Computed values

With HISS, we obtain for MgZn2Te3 (space group #9) a theoretical bandgap energy Eg from HISS of 2.89 eV and a theoretical difference between the lowest direct and fundamental band gaps (E_dir − Eg) in HISS of 0.00 eV.